According to r²SCAN, GaAl4P5 (space group Imm2) has a pressure derivative of the band gap of -20.1 meV/GPa, a computed derivative of the band gap with respect to ln V of 1.81 eV, a computed slope of the minimum direct gap vs. ln(V/V_0) of 1.85 eV and a bulk modulus of 90.1 GPa.
At the r²SCAN level, CeHS (space group P6₃/mmc) shows a pressure derivative of the band gap of -62.9 meV/GPa, a computed derivative of the band gap with respect to ln V of 5.12 eV, a computed slope of the minimum direct gap vs. ln(V/V_0) of 5.11 eV, a d ln μ/d ln V of the magnetic moment μ of 0.10 and a bulk modulus of 81.4 GPa.